Crystal; Space group; Case; Method; Remark; Substitutional energy [eV]
Hf3Zr2TaN6; P3m1; O replacing N (O_N) (site 5 of 6), 1 in 24; SevenNet-l3i5 (machine-learned potential); -; -0.71
MgHf2Zr; P4mm; Zn replacing Mg (Zn_Mg), 1 in 9; TM; doubtful: it includes the strain energy of another functional's geometry; -0.24
HfTe2; P63mc; Ta replacing Hf (Ta_Hf), 1 in 8; HSE06+D3(BJ); doubtful; 1.95
In6As5Sb; P-1; S replacing As (S_As) (site 2 of 3), 1 in 10; DFT (r2SCAN); -; -1.13
LN-type ZnTiO3; -; Zr replacing Ti (Zr_Ti), 1 in 8; DFT (PBEsol); -; -0.66
GaAlBN3; P21; Ge substituting for B, 1 in 6; r2SCAN+D3(BJ); doubtful: it includes the strain energy of another functional's geometry; 4.76
Zn2SiO4-II; -; Nb replacing Si (Nb_Si), 1 in 4; DFT (r2SCAN); doubtful: a missing or small moment may come from starting with too little spin, or none; 2.57
Ge3Si; Pmc21; Ga substituting for Ge (site 3 of 3), 1 in 24; vdW-DF-cx; doubtful: it includes the strain energy of another functional's geometry; 0.22
LaFBrI; R3m; Cl replacing I (Cl_I), 1 in 7; rVV10; -; -0.82
CaMgZn2Al2; P-3m1; Hg replacing Zn (Hg_Zn), 1 in 12; PET-OMAD-S (machine-learned potential); -; -0.29
NbSnS2Se2; P-3m1; Bi replacing Sn (Bi_Sn), 1 in 4; optB88-vdW; doubtful: it includes the strain energy of another functional's geometry; 0.97
Ca2AuAg; Fm-3m; Pd replacing Au (Pd_Au), 1 in 8; r2SCAN+SOC; -; 0.40
Cs4Cu2SbBi; Amm2; Mg replacing Cu (Mg_Cu), 1 in 8; r2SCAN+rVV10; doubtful; 0.19
Mg6S5Se; C2/m; Te replacing Se (Te_Se), 1 in 6; WC; doubtful: it includes the strain energy of another functional's geometry; 1.51
Y3IrRhPtZn3; P3; Ag replacing Rh (Ag_Rh), 1 in 6; r2SCAN+rVV10; -; 1.12
AgAl4; C2/m; Ge replacing Al (Ge_Al), 1 in 24; DFT-LDA; doubtful: it includes the strain energy of another functional's geometry; 0.34
MgGa; Cmcm; In substituting for Mg, 1 in 12; DFT (PBEsol); -; 0.37
Rb2ZnAsH; P21/m; Al substituting for Zn, 1 in 6; DFT-LDA; doubtful: it includes the strain energy of another functional's geometry; 0.40
Sc6CuTe2; P-62m; S substituting for Te, 1 in 6; PET-OMat-S (machine-learned potential); -; -0.33
stibnite Sb2S3; -; Pd replacing Sb (Pd_Sb) (5-fold site), 1 in 16; MACE-MPA-0 (machine-learned potential); doubtful: it includes the strain energy of another functional's geometry; 0.72
IrPtSn4; P4/mmm; Cu replacing Ir (Cu_Ir), 1 in 4; PET-OMat-S (machine-learned potential); -; 1.13
alpha-Y2NCl3; -; S replacing Cl (S_Cl) (3-fold site), 1 in 12; mBEEF; doubtful: it includes the strain energy of another functional's geometry; 2.87
HgSnAs2; I-42d; Ge substituting for Sn, 1 in 8; DFT (PBEsol); -; 0.20
Y3ScO6; R-3; Ir replacing Sc (Ir_Sc) (site 1 of 2), 1 in 4; PET-OMat-S+D3(BJ) (machine-learned potential); -; 7.84
SrSnTeO6; P312; Nb substituting for Sn, 1 in 6; r2SCAN+rVV10; -; -2.46
Mn3B2O6; Pnnm; As replacing O (As_O) (site 2 of 2), 1 in 24; r2SCAN+rVV10; "not the ground state; doubtful: it includes the strain energy of another functional's geometry"; 6.18
SrY2O4; Fd-3m; In replacing Y (In_Y), 1 in 8; hybrid DFT (HSE06); -; 5.41
SrMg5Y4; P4/mmm; Hf replacing Y (Hf_Y) (next to 8 Mg and 6 Y), 1 in 16; optB86b-vdW; doubtful: it includes the strain energy of another functional's geometry; 0.96
α-Ti3AlC2; -; Sn replacing Ti (Sn_Ti) (3-fold site), 1 in 24; PET-OMat-S (machine-learned potential); -; 3.64
Mg2IrZn2; C2/c; Au replacing Zn (Au_Zn), 1 in 12; DFT (PBEsol); -; -0.33
HfPdTe4; P-3m1; P replacing Te (P_Te) (next to 3 Pd), 1 in 16; r2SCAN+rVV10; -; 0.78
TaCo2Cu; P4/mmm; Zr replacing Ta (Zr_Ta), 1 in 8; DFT (PBEsol); -; -0.27